At the GGA-PBEsol level, an iron-for-germanium substitution (Fe_Ge) in Cu2Sb-type manganese aluminum germanide (1 in 8) shows an a-axis length of 3.818 Å, a unit cell dimension c of 5.852 Å, an avg. dopant–NN distance (9 neighbors) of 2.454 Å and a lattice volume change on a per-atom basis of -1.083 %.
At the r²SCAN level, a phosphorus-for-selenium substitution (P_Se) (next to 3 Ag and 1 In) in trigonal AgInSe2 (silver indium selenide) (P3m1) (1 in 18) shows an a-axis length of 4.293 Å, a unit cell dimension c of 7.049 Å, an avg. dopant–NN distance (4 neighbors) of 2.392 Å and a lattice volume change on a per-atom basis of -0.936 %.
At the r²SCAN level, orthorhombic Al6Ir5 (Immm) shows an a-axis length of 4.232 Å, a lattice parameter b of 5.846 Å, a unit cell dimension c of 12.69 Å, a crystal density of 11.88 g/cm3, an average nearest-neighbor distance of 2.554 Å and a separation of the closest pair of atoms of 2.542 Å.
At the HSE level, monoclinic Cd4PbS3Se2 (C2/m) shows an a-axis length of 13.25 Å, a lattice parameter b of 3.982 Å and a unit cell dimension c of 9.805 Å.